compound & space group & system & method & remark & result \\
\hline
Co$_3$Si$_2$ & P$\bar{6}$m2 & - & GGA-PBEsol & - & net magnetic moment 0.27 μB/atom \\
HfTiGe$_2$Si$_2$(110) slab & F222 & 8.7 Å thick film & GGA-PBEsol & doubtful: it includes the strain energy of another functional's geometry & surface energy 2.05 J/m2 \\
LiNbO3-type ZnTiO3 & R3c & (11-20) surface, 7.7 Å film & GGA-PBE & - & mean distance to the nearest neighbour 1.857 Å; distance between the film's outermost nuclei 7.291 Å; shortest distance between two atoms 1.736 Å \\
PtInGa & F$\bar{4}$3m & Pb-on-Ga substitution (Pb$_{Ga}$), 1 of 8 replaced & GGA-PBE & - & lattice constant a 6.330 Å; mean distance from the doped site to its 4 nearest neighbours 2.834 Å; change in volume per atom 2.981 % \\
In2GaAs2Sb & P3m1 & (11-20) surface, 8.6 Å film & r²SCAN+D4 & - & ionization energy 4.96 eV \\
MgCd$_2$Zn$_2$Te$_5$(11$\bar{2}$0) slab & R3m & 8.9 Å thick film & r2SCAN meta-GGA & - & surface energy 0.27 J/m2 \\
Fe5CoNi2 & Cmm2 & (010) surface, 9.6 Å film & MACE-MPA-0 (machine-learned potential) & - & surface energy 2.32 J/m2 \\
Hf$_2$N$_2$O & C2/m & neutral vacant Hf site (Va$_{Hf}$) (next to 4 N and 2 O), calculated in a cell of 30 atoms & HSE06@PBE & - & calculated widest gap near the Fermi level 1.714 eV; calculated gap between filled and empty levels 1.348 eV \\
lanthanum lutetium oxide & - & (11$\bar{2}$0)-cut slab, ca. 8 Å thick, in the ordered crystal's own setting & SCAN & - & electron affinity 1.08 eV \\
WRuO$_4$(001) slab & P$\bar{4}$2$_1$m & 5.7 Å thick film & GGA-PBEsol & - & electron affinity 4.89 eV \\
Fe$_4$Co(001) slab & I4/mmm & 14.1 Å thick film & MACE-MPA-0 (machine-learned potential) & - & surface energy 2.69 J/m2 \\
MgCdSn$_2$O$_6$ & Cm & - & LAK & doubtful: it includes the strain energy of another functional's geometry & formation energy -1.98 eV/atom \\
TiBiFe2O6 & R3 & Pb substituting for Fe (6-fold site), 1 in 8 & GGA-PBEsol & not the ground state & largest spin moment on one atom 3.589 μB \\
Ta$_2$NbCN$_2$(010) slab & Amm2 & 9.2 Å thick film & GGA-PBE & - & mean distance to the nearest neighbour 2.059 Å; distance between the film's outermost nuclei 8.288 Å; shortest distance between two atoms 1.978 Å \\
PtPBr & P3m1 & O-on-P substitution (O$_{P}$), 1 of 9 replaced & rev-vdW-DF2 & - & density of states within about 0.4 eV of the Fermi level 0.229 states/eV per atom \\
FeCoB(110) slab & Fmmm & 3.6 Å thick film & r2SCAN meta-GGA & - & density of states within about 0.2 eV of the Fermi level 0.374 states/eV per atom; spin polarisation near the Fermi level -11.91 %; largest spin moment on one atom 2.694 μB \\